DFT results

1. Li1 Ni1 Sb1 (P63/mmc): PBEsol heat of formation -0.40 eV/atom
2. Sr2ScVO6 (C2/m): r²SCAN electronic part of the relative permittivity (εel) 5.70, lowest zone-center optical phonon frequency 35 cm-1, highest zone-centre phonon wavenumber with the longitudinal-optical (LO) correction 816 cm-1, average frequency of the IR-active modes 115 cm-1